compound; space group; case; functional; remark; result; measured
Bi2CaO6Sn; R3; -0.5% uniaxial strain along [11-20]; HSE06; -; calculated VBM–CBM gap 4.3 eV; -
CaIrGe3; I4mm; -; PBEsol; -; bulk modulus B 99 GPa; -
CdCl6Cs2Sr; Fm-3m; -1.6% biaxial strain in the (110) plane; r2SCAN; -; "density ρ 3.532 g cm⁻³; mean nearest-neighbour distance 2.861 Å; shortest Cs–X distance (X in the first shell) 3.797 Å; longest Cs–X distance (X = first-shell neighbor) 3.917 Å; ε_zz (z normal to the (110) plane) 1.503 %"; -
Ga2InSeTe2; Cm; +1.5% biaxial strain in the (001) plane; rVV10; -; calculated smallest direct gap 0.509 eV; -
BaNiO4Sr2; C2/c; -; r2SCAN+rVV10; -; V/N 16 Å^3/atom; -
hexagonal diamond Si; P63/mmc; -; r2SCAN; -; "unit cell dimension a 3.829 Å; c lattice constant 6.336 Å; density ρ 2.318 g cm⁻³; mean nearest-neighbour distance 2.351 Å; shortest Si–X distance (X in the first shell) 2.351 Å; longest Si–X distance (X = first-shell neighbor) 2.369 Å"; "a = 3.8, c = 6.28 Å (δ-Si, α-La type, decompressed from β-Si); Si (α): density 2.33 g/cm³ (298 K)"
C15 TaV2; Fd-3m; -; LDA; -; average DOS within approximately ±0.2 eV of the Fermi level 1.408 states/eV per atom; -
CaPbTi2O6; Pmm2; -; PBEsol; doubtful; hole eff. mass (directional harmonic avg.) 1.375 m_0; -
Al5AsPSb3; Imm2; -; r2SCAN; without LO-TO splitting; ω_max(Γ) 395 cm-1; -
NbTaV; I4mm; -; PBEsol; -; "elastic constant C13 153.4 GPa; elastic constant C33 279.2 GPa; elastic constant C44 31.14 GPa; Drude plasma energy ħω_p averaged over directions 7.162 eV; basal-plane Drude plasma energy ħω_p 7.584 eV; c-axis Drude plasma frequency 6.234 eV"; -
2H-ScCuO2; P63/mmc; -; HSE06; -; calculated VBM–CBM gap 3.7 eV; ScCuO2 (phase not stated): optical gap 3.3 eV
GdTaO4; P2/c; +1.5% shear strain between [010] and [100]; r2SCAN; -; "largest local spin magnetic moment μ_spin 6.929 μ_B; strain-induced change in total energy 0.646 meV atom⁻¹; shear component of the stress tensor 1.092 GPa"; -
MgMnNi4Au2N2; I4/mmm; -3% biaxial strain in the (100) plane, other dimensions held; r2SCAN+rVV10; not the ground state; net spin moment 0.4 Bohr magnetons per atom; -
Ba2AgAu4As3; P-4m2; -; PET-OMAD-S (machine-learned potential); -; formation enthalpy -0.5 eV atom⁻¹; -
AlNbTi; P6_3/mmc; +1.2% shear strain between [11-20] and [1-100]; r2SCAN; -; lowest zone-centre optic mode frequency (negative when imaginary) 119.1 cm-1; -
SeTe2; P6_3mc; +3% uniaxial strain along [1-100], other dimensions held; HSE06+D3; -; calculated VBM–CBM gap 0.6 eV; -
AgAuMgZr; F-43m; -; EAM (force field); -; V/N 19 Å^3/atom; -
HfSSe; P3m1; -1% biaxial strain in the (0001) plane; r2SCAN+D3(BJ); -; ε_zz (z normal to the (0001) plane) 0.427 %; -
Y2La2O; P4/mmm; -; MACE-MPA-0 (machine-learned potential); -; formation enthalpy -1.1 eV atom⁻¹; -
CuFSrTe; P4/nmm; -1.2% uniaxial strain along [100]; PBEsol; -; static dielectric constant κ 13; -
Hg3Se2Te; Pmm2; -; PBEsol; -; formation enthalpy -0.2 eV atom⁻¹; -
pyrite-type N2Si; -; +2% uniaxial strain along [111]; PBEsol; without LO-TO splitting; ω_max(Γ) 1012 cm-1; -
CaGaInS2Te2; P1; -; TASK; -; hole eff. mass (directional harmonic avg.) 1.625 m_0; -
Cl6InNa3; R-3; -; PET-OMAD-S (machine-learned potential); -; bulk modulus B 22 GPa; -